DFT results

HSE06 on r2SCAN geometries run on low-density amorphous structure of InGaZnO₄ at 5.24 grams per cubic centimetre, Ga atom (with a share of the trapped electrons; neighbours O at 1.89, 1.97 and 2.03 Å; nearest metal Zn at 2.46 Å; 2.71 Å from the defect) at interstitial H (charge -1; as a hydroxyl; nearest metals In at 2.6 Å, In at 2.6 Å, Ga at 2.7 Å, Ga at 2.8 Å and In at 2.8 Å) (remark: such values missed their lab check; a learned potential made the glass; metals trap two of the electrons, and in HSE06 such forms are almost never as stable as charge +1) finished: gallium-71 quadrupolar coupling C_Q = -32.0 MHz, electric field gradient asymmetry parameter = 0.44
B2GP-PLYP-D3(BJ)//ωB97X-D3(BJ) run on the gas-phase dissociative ionization e⁻ + GaMe2(SH) → GaMe(SH) + CH3⁺ + 2 e⁻ (remark: not checked against measurements) finished: thermochemical threshold Eth(0 K) = 12.92 eV
ωB97M(2) with measured sublimation enthalpies and rev-vdW-DF2's formation energy of the solid run on reaction Ni(CO)₄(gas) + 4 SiH₃Cl(gas) ⟶ NiSi₂(solid) + 2 SiCl₂(gas) + 4 CO(gas) + 6 H₂(gas) (remark: the same calculation in ωB97M-V missed its lab check) finished: enthalpy change of the reaction at 298 K = 5.50 eV
r2SCAN + SOC run on Au₃Zn (R2), r2SCAN structure, axes c < b < a finished: ballistic conductance per unit area across the (001) plane = 0.370 ×10¹⁵ S/m², ballistic conductance per unit area across the (100) plane = 0.307 ×10¹⁵ S/m², ballistic conductance per unit area across the (010) plane = 0.386 ×10¹⁵ S/m², ballistic conductance per unit area across the (110) plane = 0.384 ×10¹⁵ S/m², ballistic conductance per unit area across the (101) plane = 0.368 ×10¹⁵ S/m², ballistic conductance per unit area across the (011) plane = 0.388 ×10¹⁵ S/m²
scalar-relativistic LDA run on isolated neutral Se–Cs atom pair, lowest electronic state found, head-on collision, by centre-of-mass energy (remark: not checked against measurements) finished: minimum interatomic separation R_min in a collision at 1 eV = 2.086 Å, minimum interatomic separation R_min in a collision at 3 eV = 1.983 Å, minimum interatomic separation R_min in a collision at 10 eV = 1.775 Å, minimum interatomic separation R_min in a collision at 30 eV = 1.518 Å, minimum interatomic separation R_min in a collision at 100 eV = 1.211 Å, minimum interatomic separation R_min in a collision at 300 eV = 0.933 Å
harmonic transition-state theory on rev-vdW-DF2 run on Cu(111): NHNH* → 2 NH* (remark: this method missed its lab check on barriers) finished: log10 of the forward rate coefficient in s⁻¹ at 200 °C = 5.6, log10 of the forward rate coefficient in s⁻¹ at 300 °C = 6.8, log10 of the forward rate coefficient in s⁻¹ at 400 °C = 7.7, log10 kb (s⁻¹ per site, unit coverages) at 300 °C = -1.0, log10 of the fraction of gas-phase collisions with the surface that lead to reaction at 300 °C = -1.9
optB86b-vdW run on parallel bilayer of SnS2 on H-MoTe2 midway between AbA BcA and AbA CaB stacking, sites lettered from the bottom, anions in capitals, strained to a common lattice (remark: not checked against measurements; rough, as the gap is nearly or fully closed; sensitive to the choice of valence shells) finished: E − E(AbA BcA) = 33.52 meV per unit cell, interlayer spacing d (between the facing atomic planes) = 3.314 Å
rev-vdW-DF2 run on Pt 2-atom cluster on dimerized Si(100)-(2×1) carrying a single H on every dimer atom, lowest form found, including any reaction with the surface (remark: the same calculation in r2SCAN+rVV10 missed its lab check; it reacts with the surface, and a lower structure may well be missing; the program warned about an electronic state) finished: binding energy per atom relative to free atoms (positive = bound) = 5.28 eV
DD-PBE0 on HSE06 geometries run on 4H-SiC, cobalt interstitial (Coᵢ), 4H polytype, charge +1, spin 1, about C3v symmetry, nucleus: C with 4 Si at 1.89 to 1.95 Å and 1 Co at 2.29 Å, 2.29 Å from the atom with the most spin, mean of 3 alike finished: ¹³C Fermi contact term a = 20.9 MHz, ¹³C anisotropic hyperfine parameter b (A∥ = a + 2b) = 3.38 MHz, spin-up minus spin-down electron count in the atom's Voronoi cell = 0.046 electrons
HSE06-D3//r2SCAN+rVV10 run on α-quartz SiO₂(0001) (9.7 geminal silanols per nm²) with adsorbed CF₂, coverage 0.70 per nm², intact (remark: the same calculation in r2SCAN+rVV10 missed its lab check; at best metastable, as a reacted form is lower in r2SCAN+rVV10) finished: adsorption energy (negative if bound) = -0.31 eV
RPBE run on boron at the Σ5 (001) twist grain boundary in face-centered cubic rhodium, one solute atom per 0.72 nm² (remark: the same calculation in r2SCAN missed its lab check) finished: energy change on moving the solute from an interstitial site in bulk Rh to the most stable segregation site = -0.84 eV
rev-vdW-DF2//r2SCAN+rVV10 run on bare tungsten(110), reaction HfCl4 → HfCl3* + Cl* at a full inhibitor layer of benzotriazole (bound by benzotriazole → C6H5N3*; 2.0 per nm²), 1.48 nm² cell (remark: not checked against measurements) finished: transition-state energy referenced to the reactants at infinite separation = -0.89 eV, reaction barrier from the adsorbed state = 0.27 eV, ETS(inhibited) − ETS(uninhibited), each at its best site = 1.73 eV, final-state energy with products adsorbed, relative to reactants at infinite separation = -1.69 eV
HISS + transition-state theory with a kT/h prefactor run on defect-free O site near the amorphous Al₂O₃/bixbyite In₂O₃(001) heterointerface, 1.1 Å into the amorphous Al2O3 from interface 2, total charge +1, reaction: O-H → H on another O, sought towards the channel's middle (remark: one path at one site in one model; not checked against measurements) finished: log10 of the zero-point-energy-corrected forward reaction frequency in Hz (s⁻¹) at 125 °C = 10.3, log10 of the zero-point-energy-corrected forward reaction frequency in Hz (s⁻¹) at 400 °C = 11.6, log10 of the ZPE-corrected reverse rate constant in s⁻¹ at 125 °C = 9.2, log10 of the ZPE-corrected reverse rate constant in s⁻¹ at 400 °C = 10.9
ωB97M-V/SMD//B3LYP-D4 run on transition state in the aqueous oxidation of the Ge-Ge bond of GeH2(GeH3)-GeH3 (a cluster model of germanium) by peracetic acid with HF, 3 further explicit waters, etchant at 1 mol/L, its parts already together, one-step oxidation; at this point: 2 Ge-O bonds form, Ge-Ge breaks, O-O breaks and H transfer (remark: probably too high, as this functional overestimates saddles with a long O-O bond) finished: Ge-Ge WBO (bond to leaving group) = 0.73, intrinsic atomic orbital partial charge on the central germanium atom = 0.25 e, IAO charge on the leaving Ge = 0.36 e, Ge-O Wiberg bond order (forming bond) = 0.23
ωB97X-D3(BJ) run on product complex of the gas-phase reaction Si(CH3)3(NHSi(CH3)3) + HOSiH2OSiH2OH → Si(CH3)3(OSiH2OSiH2OH) + Si(CH3)3(NH2), singlet; path: proton relay through the neighboring OH; second reactant: a molecular model of a pair of neighbouring silanols; surface modeled: silica finished: entropy relative to the separated reactants at 298 K and 1 bar = -191.0 J/(mol K), net charge of the first reactant fragment from Hirshfeld population analysis = 0.20 e
HISS run on H interstitial in amorphous In-Ga-Zn-O (In:Ga:Zn = 2:1:2), 161-atom sample no. 6 (remark: a learned potential made the glass; not checked against measurements) finished: position of the (+1/-1) defect level below the bottom of the conduction band (energetically most favourable site for each charge, hydride centres only at -1) = -0.73 eV, (+1/-1) charge transition level below the conduction band minimum, between the most stable site of each charge state = -0.20 eV